Simulation summary

DFT (LDA) predicts that In3S4 (Fd-3m) has a calculated band-gap energy of 0.0 eV.